DFT results

Ta4Co3Au2 (space group I4/mmm, No. 139) by DFT-r2SCAN → stabilisation of the most favourable collinear or non-collinear magnetic structure with respect to FM 0.0 meV per magnetic atom